Calculated properties

Task: estimate the optB88-vdW//rev-vdW-DF2 result for SiH₂I₂/Mo₃Si(110) (Si termination, N(CH₃)₂ precoverage 3.7 nm⁻²) (slab area 1.35 × 10⁻¹⁴ cm² per cell) (remark: the same calculation in rev-vdW-DF2 missed its lab check on clean surfaces; the layer rearranges into a higher form than its reference, and a lower one may exist; an adsorbed state may be short-lived; it may split as it lands; the search may have missed a lower arrangement of the layer).
Answer: change in adsorbate binding energy from the clean surface (positive = weakened, negative = strengthened) 0.47 eV

Q: What does rev-vdW-DF2 give for PF₃-precovered (3.0 nm⁻²) Al/Rh-terminated RhAl(110) with AlH₃(N(CH₃)₃) adsorbed (slab area 1.01 × 10⁻¹⁴ cm² per cell) (remark: this method missed its lab check on clean surfaces; it may split as it lands)?
A: The change in adsorbate binding energy from the clean surface (positive = weakened, negative = strengthened) is 0.15 eV.